Computed values

Zr6FeAs2 (space group P-62m), Pb substituting for As, 1 in 6; PBEsol+DMFT; largest long-lived d-shell local moment in the paramagnetic state 0.340 Bohr magnetons; largest instantaneous d-electron local moment 1.793 Bohr magnetons
Cu$_2$PSe$_4$(101) (space group I$\bar{4}$2m, No. 121), 4.8 Å film; MS-B86bl; calculated E$_{gap}$ 0.00 eV
Sc5As3Se3 (space group Pmm2); PBEsol; calculated E$_{gap}$ 1.17 eV
Ca2LaAu2 (space group P4/mbm), (101) surface, 7.6 Å film; PBEsol; specific surface energy 0.90 J/m2
CoSn (space group Pm-3m); WC; magnetic moment 0.30 μB per atom
IrFe$_2$Zr$_3$(110) (space group P4/mmm, No. 123), 6.8 Å film; PBEsol+DMFT; largest long-lived d-shell local moment in the paramagnetic state 1.111 Bohr magnetons; largest instantaneous d-electron local moment 2.032 Bohr magnetons; QP mass enhancement 1.970
Zn$_4$MgS$_3$Te$_2$(11$\bar{2}$0) (space group R3m, No. 160), 4.0 Å film; PBEsol; specific surface energy 0.23 J/m2
Bi$_3$SbSe$_6$(010) (space group P2$_1$/m, No. 11), 6.1 Å film; N12 (remark: doubtful: the cells may differ in a second way, such as a distortion that only some of them made, so their differences needn't come from the stated change); ionization energy 4.87 eV
NiScLaP$_2$(10$\bar{1}$0) (space group P6$_3$mc, No. 186), 6.9 Å film; HISS+SOC (remark: doubtful: this k-mesh is coarse for a metal); work function 3.25 eV
Al$_5$Ni$_2$RhRu$_2$(110) (space group P4mm, No. 99), 8.4 Å film; vdW-DF-C09; work function 4.75 eV
ZrSc$_5$Sb$_6$ (space group C2/m, No. 12); r2SCAN; a-axis length 7.185 Å; b 12.46 Å; lattice parameter c 7.189 Å
calcium orthostannate (space group Pbam, No. 55); r2SCANh; calculated widest band gap in the vicinity of the Fermi level 4.362 eV; calculated E$_{LUMO}$ − E$_{HOMO}$ 4.362 eV; vs expt.: band gap = 5.05 eV